{"compound": "AgCuGa2O4", "space_group": "P-6m2", "system": "under an applied pressure of 4.5 GPa", "method": "DFT (PBEsol)", "volume [Å³/atom]": 11.1}
{"compound": "GePb2Sn", "space_group": "R-3m", "method": "hybrid DFT (HSE06)", "calculated band gap [eV]": 0.00}
{"compound": "CdSnTe4Zn2", "space_group": "I-4", "system": "uniaxial [001] strain of -1.5%", "method": "DFT-LDA", "energy relative to the unstrained cell [meV/atom]": 0.366, "uniaxial stress, positive in tension [GPa]": -0.234}
{"compound": "AlGaZn2", "space_group": "C2/m", "method": "HSE03", "remark": "without LO-TO splitting", "highest zone-center phonon [cm-1]": 247}